Calculated properties

a Si₂Ge≡Ge• centre near the SiO2/relaxed Si0.5Ge0.5(001) interface (0.5 Å into the Si0.5Ge0.5 from interface 2, total charge 0, reaction: Ge-H + H′2 → Ge-H′ + HH′) was studied in r2SCAN+rVV10 (remark: one path at one site in one model; the same calculation in HSE06 missed its lab check), where its E_TS − E_IS equals 2.14 eV, its activation energy for the reverse reaction, E_a,r equals 2.14 eV and its reaction energy equals 0.00 eV.

an unsaturated bond on Si coordinated by two Si atoms and one O atom close to where the HfO2/SiO2 film meets the Si(001) surface (model 2) (0.5 Å into the Si from interface 4, the lower (001) face of Si against SiO2, total charge -1, reaction: Si-H → H in one of that atom's back bonds) was studied in r2SCAN (remark: one path at one site in one model; a carrier stays in the bands, so the reacting atoms have another charge; the same calculation in HSE06 missed its lab check), where its E_TS − E_IS equals 1.96 eV, its activation energy for the reverse reaction, E_a,r equals 0.10 eV and its reaction energy equals 1.86 eV.

Within HSE06, a Ga dangling bond (backed by two As and one O) near the interface of Al2O3 on cation-terminated In0.5Ga0.5As(001) (0.5 Å into the In0.5Ga0.5As from interface 2, the lower cation-terminated (001) face of In0.5Ga0.5As against Al2O3, total charge -1, reaction: Ga-H → H in one of that atom's back bonds) (remark: one path at one site in one model; the bonds that change differ from those named; not checked against measurements) is found to have an E_TS − E_IS of 1.34 eV, an activation energy for the reverse reaction, E_a,r of 0.46 eV and a reaction energy of 0.87 eV.

a regular bond between Ga and O near the interface of amorphous SiO2 on β-phase Ga2O3(-201) (0.0 Å into the β-Ga2O3 from interface 1, total charge 0, reaction: Ga-O + H2O → Ga-OH + H-O) was studied in r2SCAN (remark: one path at one site in one model; the bonds that change differ from those named; not checked against measurements), where its E_TS − E_IS equals 0.39 eV, its activation energy for the reverse reaction, E_a,r equals 0.81 eV and its reaction energy equals -0.42 eV.

the arsenic dangling bond backed by two gallium atoms in the vicinity of the interface of Al2O3 with arsenic-terminated GaAs(001) (0.7 Å into the GaAs from interface 1, the upper As-terminated (001) face of GaAs against Al2O3, total charge 0, reaction: among the atoms of As• + NH3, a step that breaks As-As, Al-N and N-H and forms As-N, As-H and Al-N) was studied in RPBE (remark: one path at one site in one model; a more direct path may be much lower; not checked against measurements), where its E_TS − E_IS equals 2.32 eV and its activation energy for the reverse reaction, E_a,r equals 1.60 eV.

Within r2SCAN+rVV10, a regular silicon–oxygen bond near the interface of amorphous HfO2 deposited on amorphous SiO2 (model 2) (0.7 Å into the amorphous SiO2 from interface 1, total charge 0, reaction: Si-O + H2 → Si-H + H-O) (remark: one path at one site in one model; an end point may not be fully relaxed; may include a change elsewhere in the stack; not checked against measurements) is found to have an E_TS − E_IS of 2.67 eV, an activation energy for the reverse reaction, E_a,r of 0.63 eV and a reaction energy of 2.04 eV.

an O vacancy near the interface of amorphous HfO2 on monolayer MoS2 (2.1 Å into the amorphous HfO2 from interface 1, total charge +2, reaction: H in the O vacancy + H on a nearby anion → the vacancy + H2) was studied in r2SCAN+rVV10 (remark: one path at one site in one model; not checked against measurements), where its E_TS − E_IS equals 0.61 eV, its activation energy for the reverse reaction, E_a,r equals 0.24 eV and its reaction energy equals 0.38 eV.